First-principles data

RPBE ΔSCF on r2SCAN+rVV10 geometries gives an O atom (in C5CrO5; bonded to C; one of 4 alike) of reacted Cr(CO)6 (split into C5CrO5 (on Ni and Si) and CO (on Ni)) on bare NiSi(010), in the setting Pnma, whose b is the shortest axis (coverage 0.89 per nm²) (remark: not checked against measurements; the thin slab distorts; the surface is metastable, as it has a lower form; other products may be lower) a ΔBE(O 1s) vs. O bonded to C in Cr(CO)6(g) (adsorbate-free surface work function Φ added) of -2.69 eV. B3LYP-D4/C-PCM predicts that the first intermediate in the aqueous cleavage of the Si-Si bond of SiH2(SiH3)-SiH3 (a cluster model of silicon) by HF2⁻ (3 further explicit waters, etchant at 1 mol/L, associative path; at this point: adduct) has a length of the Si–Si bond to the leaving group of 2.344 Å, a length of the new Si-F bond of 1.926 Å and an angle between the newly formed bond and the leaving-group bond of 91 deg. DFT (PBEsol) gives substitutional erbium in cubic diamond (carbon) (net charge -1 e) (remark: from a small supercell, whose images affect the defect strongly) an on-site IFC of Er (isotropic) of 39.4 eV/Å². r2SCAN+rVV10 on rescaled r2SCAN geometries gives the bound F–vacancy pair, with the vacancy on the Nb site, in niobium trialuminide (NbAl3) (I4/mmm, no. 139) (F next to 2 Al, including the vacancy's formation, F taken from F2 gas, removed Nb referred to the pure element) (remark: not checked against measurements) a solution energy E_sol excluding zero-point energy of -0.32 eV and a heat of solution with the ZPE correction calculated in r2SCAN of -0.31 eV. transition-state theory on rev-vdW-DF2//r2SCAN+rVV10 predicts that the reaction SiH2Cl* → SiH2* + Cl* (decomposition of an adsorbed fragment; the group's Cl moves to a surface Si atom that is three or more bonds from its site, and its Si atom bonds to a surface Si atom that is two bonds from its site) at the two atoms of one dimer (Si-SiH2Cl and Si-Cl) on otherwise clean Si(001)-2×1, with one P atom in the nearest like top site that isn't bonded to the site (2.36 nm² cell) (remark: r2SCAN+rVV10 missed its lab check on barriers; a state with two lone dangling bonds may have a lower, spin-polarized form) has a log10 k (s⁻¹) for barrier crossing from the initial state of the path, 400 °C of 8.2, a log10 k (s⁻¹) for barrier crossing from the initial state of the path, 600 °C of 9.0, a log10 k (s⁻¹) for barrier crossing from the initial state of the path, 800 °C of 9.6 and a log10 k (s⁻¹) for barrier crossing from the initial state of the path, 1000 °C of 9.9. HSE06 hybrid DFT gives ScNiP (Pnma, no. 62) (r2SCAN structure, axes b < a < c) (remark: its Fermi surface is small, so slight doping could change this greatly; this method found a gap on its coarse mesh, which may be false) a ρλ along the a axis at constant λ of 992 ×10⁻¹⁶ Ω m², a ρ₀λ product along b (constant mean free path approximation) of 259 ×10⁻¹⁶ Ω m², a (ρ₀λ)_c, constant mean free path of 748 ×10⁻¹⁶ Ω m² and a constant-mean-free-path ρλ (harmonic mean over the three principal axes) of 483 ×10⁻¹⁶ Ω m². rev-vdW-DF2 predicts that H adatom on Ir(111) precovered with 7.8 O atoms per nm² (1.03 nm² cell) (remark: this method missed its lab check on clean surfaces) has an E_f [reference species: H2(g)] of -0.09 eV and a ΔΔE_ads vs. clean surface (positive = weaker binding) of 0.41 eV. ωB97X-D3(BJ) gives gaseous SiF2(NHtBu)⁺ (singlet, cation of: (tert-butylamido)difluorosilicon) an energy of zero-point vibrations of 3.999 eV. DFT (PBEsol) gives Hg at the Σ7 symmetric tilt GB with (321) boundary plane and [-111] rotation axis in fcc Al (one solute atom per 1.19 nm²) (remark: the same calculation in r2SCAN missed its lab check) a segregation energy at the most stable site, relative to a substitutional site in bulk Al (negative = favorable segregation) of -0.39 eV. HSE06 ΔSCF on r2SCAN geometries predicts that an O atom (neighbours Ga at 1.87 Å (which has 4 O), Ga at 1.96 Å (5 O), Ga at 2.02 Å (6 O), In at 2.21 Å (6 O)) in glassy InGaZnO4 (defect-free, quenched sample 4) (remark: not checked against measurements; a learned potential made the glass) has an O 1s core-level shift (CLS) from the mean O binding energy in the pristine film of -0.13 eV. r2SCAN+rVV10//rev-vdW-DF2 gives scission of surface-bound CCCCC into surface-bound CCC and C2 on the Al/Sc termination of Al3Sc(111) (remark: not checked against measurements; the surface itself rearranges) a ΔE_rxn (species adsorbed separately) of -0.28 eV. rev-vdW-DF2 gives I in place of one Rh atom 5.2 Å below the Rh(110) surface a z(I) − z(top atoms of clean surface) of -5.15 Å, an I offset from the lattice site of 0.08 Å, a nearest I–Rh separation of 2.69 Å, a Bader charge on I of 0.37 e and a maximum host-atom displacement of 0.13 Å. harmonic transition-state theory on r2SCAN+rVV10//rev-vdW-DF2 predicts that the reaction SiI3OC(CH3)(CHC(CH3)(O))* → acac* + SiI3* on Si-terminated NiSi2(111) (acac: acetylacetonate) (remark: the same calculation in rev-vdW-DF2 missed its lab check on barriers; a lower, chelated state may have been missed; only an estimate, as no saddle converged) has a 200 °C forward rate constant, log10(k/s⁻¹) of 5.3, a 300 °C forward rate constant, log10(k/s⁻¹) of 6.8 and a 400 °C forward rate constant, log10(k/s⁻¹) of 7.8. r2SCAN meta-GGA predicts that an In atom (bonded to 5 O; to 6 O without the defect; 2.23 Å from the defect) at an O vacancy holding one H (charge +1; as H on metal; the missing O was bonded to 1 In and 2 Ga; nearest metals Ga at 1.8 Å, In at 2.2 Å, Ga at 2.3 Å, Ga at 3.4 Å and Ga at 3.7 Å) in amorphous In-Ga-O with In:Ga = 1:5 (remark: such values missed their lab check, which had only other elements; a learned potential made the glass) has a quadrupole coupling constant C_Q of ¹¹⁵In of 350 MHz and a ηQ of 0.59. r2SCAN meta-GGA gives a S_O-V_Zn pair in zinc oxide (ZnO) (charge 0, atom: S with 1 O at 1.76 Å and 2 Zn at 2.36 Å, part of the defect) a ground-state partial charge on sulfur from Bader analysis of -0.04 e. PBE0-D3(BJ)//ωB97X-D3(BJ) predicts that gas-phase WOBr2 fragmenting into WBr2 and atomic oxygen (remark: not checked against measurements; a ground state's spin is unsure) has a D_0 of 7.48 eV. r2SCAN+rVV10 gives an isolated slab with 8 metal-atom layers built from bulk ferroelectric Pca21 ZrO2 in the (001) orientation (polar axis c, in-plane lattice relaxed, with areas as cut, bare, faces named by its polarization as cut) (remark: not checked against measurements; the film left that phase as it relaxed, and what it became depends on the search) a cation interlayer distance d_1,2, counted from the positive polar face of 2.629 Å, a cation interlayer distance d_2,3, counted from the positive polar face of 2.710 Å, a cation interlayer distance d_3,4, counted from the positive polar face of 2.641 Å, a cation interlayer distance d_4,5, counted from the positive polar face of 2.695 Å, a cation interlayer distance d_5,6, counted from the positive polar face of 2.640 Å and a cation interlayer distance d_6,7, counted from the positive polar face of 2.710 Å. LAK on r2SCAN geometries predicts that the 6 Ga atoms in a-InGaZnO (In:Ga:Zn = 10:1:1) (defect-free, quenched sample 1) (remark: such values missed their lab check; a learned potential made the glass) has an average magnitude of the ⁷¹Ga quadrupole coupling constant C_Q over all Ga atoms of 17.0 MHz and a mean absolute ⁷¹Ga quadrupolar coupling constant C_Q over the 5 sites coordinated by 4 O atoms of 16.0 MHz. transition-state theory on r2SCAN+rVV10 with RPBE's prefactor predicts that a single Mo atom adsorbed on a pseudomorphic Cu bilayer on Co(0001) (remark: not checked against measurements; the added element's arrangement is assumed; only a scale, as the barrier is under 3 kT) has a k_hop per path along the easiest direction (T = 25 °C) of 9.2e+11 s⁻¹, a k_hop per path along the easiest direction (T = 100 °C) of 9.9e+11 s⁻¹, a k_hop per path along the easiest direction (T = 250 °C) of 1.1e+12 s⁻¹ and a k_hop per path along the easiest direction (T = 400 °C) of 1.1e+12 s⁻¹. ωB97M-V//ωB97X-D3(BJ) predicts that gaseous ZnEt(NEt2) (name: (diethylamido)(ethyl)zinc) has a N 2p contribution to the orbital from which the electron is removed in vertical ionisation of 75 %, a H 1s contribution to the orbital from which the electron is removed in vertical ionisation of 18 % and a hole-orbital RMS radius (vertical ionisation) of 1.5 Å. r2SCAN+rVV10 with HSE06 band edges predicts that H on S's site in 2H-MoS2 (P63/mmc) (remark: this method missed its lab check) has a (+1/0) defect level above the top of the valence band of 0.30 eV, a (+1/0) defect level below the bottom of the conduction band of 1.18 eV, a (0/-1) defect level above the top of the valence band of 0.84 eV and a (0/-1) defect level below the bottom of the conduction band of 0.63 eV. r2SCAN meta-GGA gives (O2)_i in a-GaZnO (Ga:Zn = 2:1) (at a site beside a void where it rests at charge 0 as a triplet O2 molecule, with O bonded to Zn at 2.34 Å, and O bonded to no metal) (remark: a learned potential made the glass; not checked against measurements, and a related check on crystals missed; one site in one model; includes a lasting rearrangement of the glass) a (0/-2) defect level below the bottom of the conduction band of 0.68 eV and a (0/-1) defect level below the bottom of the conduction band of 0.86 eV. r2SCAN meta-GGA predicts that an In atom (bonded to 6 O at 2.10 to 2.50 Å) in a-InGaZnO (In:Ga:Zn = 1:4:1) (defect-free, quenched sample 1) (remark: such values missed their lab check, which had only other elements; a learned potential made the glass) has a quadrupole coupling constant C_Q of ¹¹⁵In of -242 MHz and a ηQ of 0.87. r2SCAN+rVV10 gives P21/c Hf0.5Zr0.5O2 with 3.12% of the cations replaced by Ba, charge-balanced by O vacancies at 1.56% site concentration (clamped to the polar phase's (001) plane at -2% biaxial strain, in its own lowest orientation, one quasi-random Zr16Hf15BaO63 cell) an effective coordination number of O of 3.3 and an average bond length lav of O of 2.115 Å. transition-state theory on HSE06-D3(BJ)//r2SCAN+rVV10 gives MoO2Cl2 adsorbed on a full inhibitor layer of acetylacetone (enol) (bound by Hacac + OH* → C5H7O2* + H2O; 3.6 per nm²), less one molecule per cell, on a-Al2O3 slab with 7.2 surface OH per nm² (1.11 nm² cell, gas at 10 Pa) (remark: not checked against measurements; it binds more strongly between the inhibitors; one patch of a glass that a learned potential made; rates may be too high at low temperature; the slab has a lower form; with estimated vibrations) a lg θeq for molecular adsorption at 400 °C, with no reactions considered of -9.9. r2SCAN meta-GGA gives an O atom (bonded to 1 Ga and 3 Zn at 1.87 to 2.43 Å) in a-InGaZnO (In:Ga:Zn = 1:3:6) (defect-free, quenched sample 3) (remark: such values missed their lab check; a learned potential made the glass) a ¹⁷O NMR quadrupolar coupling parameter C_Q of 3.50 MHz and a ηQ of 0.22. r2SCAN+rVV10 predicts that SiMe4 adsorbed on bare TiN(100) (coverage 0.86 per nm², intact) has a slab deformation energy of 0.01 eV, an adsorbate strain energy (distortion/interaction analysis) of 0.07 eV, an interaction energy (E_int) of the distorted fragments, adsorbate and surface of -0.64 eV and a change in nonlocal dispersion energy on adsorption of -0.39 eV. scalar-relativistic PBE0 gives the Ga–Rh pair (neutral atoms, isolated) (lowest electronic state found, classical scattering by the repulsive part of the potential, by centre-of-mass energy) (remark: not checked against measurements) a cross section for momentum transfer at an energy of 100 eV of 4.26 Å², a cross section for momentum transfer at an energy of 300 eV of 2.70 Å², a cross section for momentum transfer at an energy of 1000 eV of 1.47 Å² and a cross section for momentum transfer at an energy of 3000 eV of 0.797 Å². HSE06-D3(BJ)//r2SCAN+rVV10 with a ωB97M-V cluster correction predicts that the etch step (*O)3TiF + HF(g) + H2O(g) → (*O)2TiF2···*OH + H2O(g) (HF adding across the Ti-O back bond, with H2O as the proton's relay; Ti in place of the reacting Si atom) on α-cristobalite SiO2(101) with 4.9 single silanols per nm² (1.63 nm² cell) (remark: not checked against measurements; a lower adsorbed state, with the proton already passed, may exist) has a combined adsorption energy E_ads of both molecules in the pre-reaction complex (negative if favourable) of -1.43 eV. HSE06 hybrid DFT predicts that wurtzite GaN doped with 25% Dy on the cation sites (stress-free, one quasi-random Ga36Dy12N48 cell) (remark: not checked against measurements) has a static relative permittivity εr normal to c at constant strain of 10.65 and a static k value along c at fixed strain of 13.07. RPBE gives normal Ga-O bond near the interface of a-HfO2 on a-InGa3Zn2O8 (2.2 Å into the amorphous InGa3Zn2O8 from interface 1, total charge 0, reaction: Ga-O + HF → Ga-F + H-O) (remark: one path at one site in one model; the bonds that change differ from those named; an end point may not be fully relaxed; the path dips below its start; not checked against measurements) a ΔEIS vs. neutral site + HF(g) of 0.61 eV. B2GP-PLYP-D3(BJ)//ωB97X-D3(BJ) predicts that the gas-phase ion-pair formation e⁻ + ZnMe(O2CH) → ZnMe⁺ + O2CH⁻ + e⁻ (remark: not checked against measurements) has a thermochemical threshold at 0 K of 8.37 eV.